Simulation summary

Compound; Space group; Theory; Remark; Result
cubic Na₃PSe₄; I4̄3m; PBE; doubtful; ε(0) 12.8
Al₂F₉Mn; Cmcm; PBE+U; -; mean atomic volume 13.6 Å^3/atom